DFT results

With RPBE//rev-vdW-DF2, we obtain for C adatom on Ru(101̄1) (remark: the same calculation in rev-vdW-DF2 missed its lab check) a formation energy relative to CH₄(g) and H₂(g) of 0.89 eV.
Calculations on CCC(C)O on the (110) surface of molybdenum with RPBE//rev-vdW-DF2 (remark: the same calculation in rev-vdW-DF2 missed its lab check) yield a formation energy relative to CH₄(g), H₂O(g) and H₂(g) of 5.99 eV.
Calculations on cyclo[CH(O)CHCHCHCH]* on Rh(211) with optB88-vdW//rev-vdW-DF2 (remark: the same calculation in rev-vdW-DF2 missed its lab check) yield a formation energy relative to H₂O(g), CH₄(g) and H₂(g) of 4.47 eV.
With HSE06, we obtain for N on O's site in amorphous InGaZnO4 of low density (4.75 g/cm³) (at an O site originally bonded to Ga at 1.83 Å, Zn at 2.00 Å, In at 2.06 Å, Fermi level at the conduction band minimum, against ½N2 and ½O2) (remark: a learned potential made the glass; not checked against measurements, and a related check on crystals missed; a single hole may be bound too weakly; one site in one model) a formation energy in charge state 0 of 4.40 eV.